{"compound": "amorphous In-Ga-Zn oxide (In:Ga:Zn = 2:1:3)", "system": "O atom (bonded to 1 In, 1 Ga and 2 Zn; 2.36 Å from the defect) at an O vacancy holding two H (charge +2; as one H on metal and a hydroxyl; the missing O was bonded to 3 In and 1 Zn; nearest metals In at 2.1 Å, In at 2.1 Å, Zn at 2.5 Å, In at 2.6 Å and Zn at 3.2 Å)", "method": "DFT-r2SCAN", "remark": "not checked against measurements; a learned potential made the glass; without the cell's charged background, about 0.2 eV higher per unit of positive charge; with the core hole its sign may differ", "initial-state ΔBE(O 1s) vs. the O mean in the defect-free film [eV]": 0.20, "O 1s binding energy shift in the initial-state approximation, relative to the same atom without the defect [eV]": 0.39}